DFT results

Fe₄Ba₄O₁₁ [I4/mmm] was studied in r²SCAN, where its magnetic moment equals 0.00 μB per atom.
Within r2SCAN+rVV10, TaRe [Pm-3m] is found to have a magnetic moment of 0.00 μB per atom.
Within r2SCAN+rVV10, ZnSnO2 [P42/m] is found to have a magnetic moment of 0.00 μB per atom.
Within r²SCAN, Ga₂Mg₂Ba₂NaKSe₈ [P4̄] is found to have a magnetic moment of 0.00 μB per atom.
Within r²SCAN, InMg₃O₄ [Pm3̄m] is found to have a magnetic moment of 0.00 μB per atom.
Within r²SCAN, Hg₃LaP₃ [P6₃/mmc] is found to have a magnetic moment of 0.00 μB per atom.
MgPb₄SeS₄ [C2/m] was studied in r2SCAN+rVV10, where its magnetic moment equals 0.00 μB per atom.
Ba₂LaAuO₆ [Pc] was studied in r²SCAN, where its magnetic moment equals 0.00 μB per atom.